r²SCAN+SOC predicts that the As3 Bi1 Pd4 (100) surface (Imm2, no. 44) (film 9.7 angstroms in thickness) has a density of electronic states g(E) within roughly 0.2 eV on either side of the Fermi level of 0.355 states/eV per atom. PBEsol gives a Sn atom occupying an In lattice site in Ag2 Au1 In1 (I-4m2, no. 119) (1-in-8 replacement) a density of electronic states g(E) within roughly 0.4 eV on either side of the Fermi level of 0.278 states/eV per atom. M06-SX predicts that Cs2SnBrCl3I2 (Fmm2) has a computed band gap E_g of 2.6 eV. HSE06 gives a Bi atom occupying a Sb lattice site in Ga4 Sb2 Se1 Sn1 (I-42m, no. 121) (1-in-10 replacement) a substitution energy of 0.5 eV. r²SCAN+SOC predicts that the (11-20) surface of Nb4B2SnAs (P-6m2) (8.3 Å film) (remark: doubtful: it includes the strain energy of another functional's geometry) has a surface energy γ of 2.5 J m⁻². PET-OMat-S (machine-learned potential) gives Nb5 Ru3 (Cmmm, no. 65) a G_VRH of 78.45 GPa, an E_Hill of 209.7 GPa, a highest zone-center phonon frequency of the computed cell of 242.7 cm^-1, a ν_H of 0.336, a longitudinal sound velocity v_l (polycrystalline) of 5.748 km/s and a transverse acoustic velocity v_T in polycrystalline form of 2.854 km/s. LDA predicts that the Sc3 Zr1 (11-20) surface (P-6m2, no. 187) (film 6.5 angstroms in thickness) has a computed band gap E_g of 0.0 eV. r²SCAN gives the (100) surface of Zr3As2 (Pnma) (10.5 Å film) a work function φ of 3.8 eV. HSE06 gives the Nb1 Ni2 Si2 (100) surface (I4/mmm, no. 139) (film 7.2 angstroms in thickness) (remark: doubtful: it includes the strain energy of another functional's geometry) a surface energy γ of 2.6 J m⁻². N12 predicts that a neutral Xe interstitial in Sc3PtZn3Si2 (P31m) (27-atom cell, from the pure elements) (remark: doubtful) has a formation energy of 10.4 eV. PBEsol predicts that CdInSbS (R3m) has a lowest q = 0 optical phonon frequency ν_opt (minus sign if imaginary) of 34.71 cm^-1. r²SCAN gives a neutral S-on-Te antisite (next to 1 Hg and 3 Zn) in Hg1 S2 Te3 Zn4 (Cm, no. 8) (cell size N_atoms = 30) a computed largest E_g near the Fermi energy of 0.778 eV and a computed occupied-unoccupied gap of 0.778 eV. PBEsol predicts that Sn substituting for Ta (site 2 of 2) in Ta2W3TiC6 (P4mm) (1 in 8) has a density of electronic states g(E) within roughly 0.4 eV on either side of the Fermi level of 0.386 states/eV per atom. r²SCAN predicts that the In1 S1 Sc2 (11-20) surface (R-3m, no. 166) (film 3.5 angstroms in thickness) has a surface energy γ of 1.2 J m⁻². PBEsol predicts that the Ca1 Ge2 La1 Ni4 (11-20) surface (P-6m2, no. 187) (film 10.2 angstroms in thickness) has a work function φ of 3.8 eV. MACE-MPA-0 (machine-learned potential) gives Bi1 O8 Sb1 Sc2 (Immm, no. 71) a volume per atom of 13 Å3/atom.